BaPdF₄ (I4/mcm) / an NMR calculation (GIPAW in r2SCAN-L, calibrated on measured shifts) / average ¹⁹F isotropic chemical shift δ_iso: -353 ppm